Crystal  Space group  Method  Result
Ti6BiSb  Amm2  r²SCAN  nearest neighbours (Ti–Ti) 2.70 Å; nearest neighbours (Ti–Sb) 2.85 Å; nearest neighbours (Ti–Bi) 2.86 Å
RbNa2CrH6  Pnnm  r²SCAN  nearest neighbours (Cr–H) 1.70 Å; nearest neighbours (Na–H) 2.27 Å; nearest neighbours (Rb–H) 2.58 Å
Cl8 Mg3 Ni1  No. 166  r2SCAN+U+rVV10  nearest neighbours (Ni–Cl) 2.43 Å; nearest neighbours (Mg–Cl) 2.48 Å
In3 Ti2 Zn3  No. 47  r²SCAN  nearest neighbours (Zn–In) 2.83 Å; nearest neighbours (Zn–Zn) 2.83 Å; nearest neighbours (Ti–In) 2.88 Å; nearest neighbours (In–In) 2.93 Å
Ca4 Sr3  No. 71  r²SCAN  nearest neighbours (Sr–Ca) 4.01 Å
K2 O12 Te1 W3  No. 14  r²SCAN  nearest neighbours (W–O) 1.74 Å; nearest neighbours (Te–O) 1.86 Å; nearest neighbours (K–O) 2.60 Å
Co1 La4 Zn3  No. 123  r²SCAN  nearest neighbours (La–Co) 3.13 Å; nearest neighbours (La–Zn) 3.23 Å
Ba2Ca6Ir  Fm-3m  r²SCAN  nearest neighbours (Ca–Ir) 2.78 Å; nearest neighbours (Ba–Ca) 4.10 Å
Ba3 Cr7 La7 O30 Ti3  No. 1  r2SCAN+U  nearest neighbours (Ti–O) 1.91 Å; nearest neighbours (Cr–O) 1.96 Å; nearest neighbours (La–O) 2.43 Å; nearest neighbours (Ba–O) 2.66 Å
defect stannite ZnGa2S4  -  r²SCAN  nearest neighbours (Ga–S) 2.29 Å; nearest neighbours (Zn–S) 2.33 Å
Nb3Fe8Sn  P3m1  r²SCAN  nearest neighbours (Fe–Fe) 2.42 Å; nearest neighbours (Nb–Fe) 2.79 Å; nearest neighbours (Fe–Sn) 2.88 Å
Mn5 O10 Si2  No. 14  r2SCAN+U  nearest neighbours (Si–O) 1.63 Å; nearest neighbours (Mn–O) 1.87 Å
Al2 La1 Mg1 Pt4  No. 166  r²SCAN  nearest neighbours (Mg–Pt) 2.57 Å; nearest neighbours (Pt–Al) 2.58 Å; nearest neighbours (La–Pt) 3.13 Å
Cr1 F6 In1 Pb1  No. 163  r2SCAN+U  nearest neighbours (Cr–F) 1.93 Å; nearest neighbours (Pb–F) 2.50 Å; nearest neighbours (In–F) 2.64 Å
Ag3 Al2 Ga1  No. 11  r²SCAN  nearest neighbours (Ag–Al) 2.74 Å; nearest neighbours (Ag–Ga) 2.75 Å
Au5 Ba12 Pt2  No. 12  r²SCAN  nearest neighbours (Ba–Pt) 3.07 Å; nearest neighbours (Ba–Au) 3.13 Å
Ge3 Ir2 Te3  No. 148  r²SCAN  nearest neighbours (Ge–Ir) 2.42 Å; nearest neighbours (Ir–Te) 2.64 Å
SmCo3Ga2  P6/mmm  r²SCAN  nearest neighbours (Co–Co) 2.43 Å; nearest neighbours (Co–Ga) 2.46 Å; nearest neighbours (Sm–Co) 2.82 Å
Al1 Au2 Cu1  No. 12  r²SCAN  nearest neighbours (Cu–Al) 2.59 Å; nearest neighbours (Au–Al) 2.70 Å
Ga1 La3 Se2  No. 71  r2SCAN+rVV10  nearest neighbours (La–Ga) 3.07 Å; nearest neighbours (La–Se) 3.07 Å
C15H12N4OS  P-1  r2SCAN+rVV10  nearest neighbours (H–N) 1.02 Å; nearest neighbours (C–H) 1.08 Å; nearest neighbours (C–N) 1.27 Å; nearest neighbours (C–O) 1.37 Å; nearest neighbours (C–C) 1.38 Å; nearest neighbours (C–S) 1.74 Å
In1 Pt12 Sn3  No. 123  r²SCAN  nearest neighbours (Pt–Sn) 2.81 Å; nearest neighbours (Pt–Pt) 2.83 Å; nearest neighbours (Pt–In) 2.84 Å
alpha-EuB3O6  -  r²SCAN  nearest neighbours (B–O) 1.33 Å; nearest neighbours (Eu–O) 2.35 Å
Al1 Ir2 Pd1 Zn2 Zr3  No. 38  r²SCAN  nearest neighbours (Pd–Al) 2.51 Å; nearest neighbours (Pd–Zn) 2.59 Å; nearest neighbours (Ir–Al) 2.66 Å; nearest neighbours (Zr–Ir) 2.76 Å
Sr5Cu2Ga  I4/mcm  r²SCAN  nearest neighbours (Cu–Cu) 2.42 Å; nearest neighbours (Sr–Cu) 3.27 Å; nearest neighbours (Sr–Ga) 3.48 Å
Sr2RhSn2  C2/m  r²SCAN  nearest neighbours (Rh–Sn) 2.66 Å; nearest neighbours (Sr–Rh) 3.28 Å; nearest neighbours (Sr–Sn) 3.36 Å
LiCm(CO3)2  No. 15  r²SCAN  nearest neighbours (C–O) 1.27 Å; nearest neighbours (Li–O) 1.86 Å; nearest neighbours (Cm–O) 2.45 Å
Cs1 Mn4 O8  No. 12  r2SCAN+U  nearest neighbours (Mn–O) 1.88 Å; nearest neighbours (Cs–O) 3.08 Å
WMoTe2Se2  P3m1  r2SCAN+rVV10  nearest neighbours (Mo–Se) 2.54 Å; nearest neighbours (W–Se) 2.55 Å; nearest neighbours (Mo–Te) 2.71 Å; nearest neighbours (W–Te) 2.71 Å
Cu11 In9  No. 10  r²SCAN  nearest neighbours (Cu–Cu) 2.48 Å; nearest neighbours (Cu–In) 2.60 Å
F5 Rh1 Sr1  No. 15  r²SCAN  nearest neighbours (Rh–F) 1.96 Å; nearest neighbours (Sr–F) 2.35 Å
Ag1 Na2 Sb1  No. 63  r2SCAN+rVV10  nearest neighbours (Ag–Sb) 2.70 Å; nearest neighbours (Na–Sb) 3.16 Å